First-principles data

free-standing (-111) slab of monoclinic (P21/c) HfO2 with 2 cation layers, unpassivated | one-shot HSE06 on r2SCAN+rVV10 orbitals and geometries (remark: not checked against measurements) | γ_surf (mean of both faces) 1.10 J m-2 | relative energy ΔE referenced to monoclinic P21/c bulk 746.4 meV per cation